DFT results

Si-H cleavage reaction between the HF2⁻ anion and SiGe in aqueous media (cluster model: SiH(GeH3)(OH)-H), associative pathway, 3 additional explicit waters, etchant concentration 1 mol/L by r2SCAN-D4/SMD//B3LYP-D4 (remark: this method missed its lab check) -> free energy of the pre-reaction complex with respect to the isolated reactants at 25 °C 13.4 kJ/mol, first transition-state free energy referenced to the reactants at infinite separation (silicon–fluorine bond formation, 25 °C) 54.1 kJ/mol, ΔG(separated reactants → intermediate adduct) at 25 °C 27.4 kJ/mol, Gibbs free energy of TS2 (Si–H bond cleavage with H transfer) relative to the separated reactants at 25 °C 37.7 kJ/mol, Gibbs free energy of the product complex relative to the separated reactants at 25 °C -88.9 kJ/mol
SiH3CH3* dissociation to SiH2CH3* + H* on the (111) face of Si-terminated NiSi2 carrying 1.7 PF3 per nm², 1.15 nm² of surface per periodic cell by harmonic transition-state theory on rev-vdW-DF2 (remark: this method missed its lab check on clean surfaces' barriers) -> log10(k_f/s⁻¹) at 200 °C 3.4, log10(k_f/s⁻¹) at 300 °C 4.8, log10(k_f/s⁻¹) at 400 °C 5.8, log10 of the probability of reaction per impinging gas molecule at 300 °C, provided the layer does not block it -7.1
gas-phase dissociative ionization e⁻ + NbCl4(OSiMe3) → NbCl3(OSiMe3)⁺ + Cl + 2 e⁻ by ωB97M-V//ωB97X-D3(BJ) (remark: not checked against measurements) -> thermochemical threshold at 0 K 9.98 eV
pristine monoclinic HfO2(001), O atom (in HO2; bonded to O, and to Hf of the surface) of reacted H2O2 (split into HO2 (on Hf) and H (on O)), θ = 0.95 nm⁻² by r2SCAN on r2SCAN+rVV10 geometries (remark: the surface is metastable, as it has a lower form; other products may be lower; less sure, as electrons probably drifted into a level that the hole pulls down) -> Bader charge of O with the core hole (hole charge included) -0.33 e, increase in the adsorbate's Bader electron population with the core hole (an overestimate of the charge transfer) 0.41